Task: estimate the RPBE on r2SCAN geometries result for Ag dissolved in NbN in P-6m2 (chemical potentials bounded by the elemental phases or spontaneous vacancy formation, competing compounds not considered) (remark: the same calculation in r2SCAN missed its lab check; this route is in doubt).
Answer: equilibrium activation energy Q for diffusion via N vacancies in the Nb-rich limit, measured from its lowest-energy site 7.79 eV and Q (V_N mechanism, equilibrium, N-rich, from the most stable site) 13.52 eV

Task: estimate the PBEsol on r2SCAN geometries result for Mn dissolved in VN in P-6m2 (chemical potentials bounded by the elemental phases or spontaneous vacancy formation, competing compounds not considered) (remark: the same calculation in r2SCAN missed its lab check; this route is in doubt).
Answer: equilibrium activation energy for diffusion by the N vacancy mechanism, relative to its most stable site (V-rich limit) 6.51 eV and Q (V_N mechanism, equilibrium, N-rich, from the most stable site) 14.78 eV

Q: What does r2SCAN meta-GGA give for Os dissolved in TaN in P-6m2 (chemical potentials bounded by the elemental phases or spontaneous vacancy formation, competing compounds not considered) (remark: this method missed its lab check; may not be converged with the cell's size; this route is in doubt)?
A: The equilibrium activation energy Q for diffusion via N vacancies in the Ta-rich limit, measured from its lowest-energy site is 8.70 eV and the Q (V_N mechanism, equilibrium, N-rich, from the most stable site) is 16.66 eV.